Ag4Cu5 (space group I4/mmm, No. 139) / DFT (PBEsol) / density of states N(E) averaged over approximately E_F ± 0.4 eV 0.279 states/eV per atom
chalcostibite CuSbS2, Ti_Cu defect, 1-in-8 replacement / DFT (PBEsol) (remark: doubtful) / net spin magnetic moment per cell 0.407 μ_B / highest spin moment of any atom 0.219 μ_B
Cs2MgSi (space group Cmcm) / hybrid DFT (HSE06) / enthalpy of formation 0.07 eV atom⁻¹
AlPt2, (100) thin film, ≈11-Å-thick layer / hybrid DFT (HSE06) / theoretical E_gap 0.00 eV
VO, (11-20) thin film, approximately 9 Å thick, with S on the outermost O sites / DFT (PBEsol) / E_vac − E_F 4.35 eV
(11-20)-oriented TlKO2 surface (space group R-3m, No. 166), thickness t = 3.4 Å / DFT (PBEsol) / conduction band minimum below the vacuum level 3.00 eV
hexagonal GaTe / r2SCAN+rVV10 / lattice parameter along the a axis 4.068 angstrom / c-axis lattice parameter 16.99 angstrom [expt.: a = 4.06, c = 16.96 Å (GaS type)]
(001)-oriented AlCuV surface (space group P4/nmm, No. 129), thickness t = 8.4 Å / SCAN+rVV10 / E_vac − E_F 4.60 eV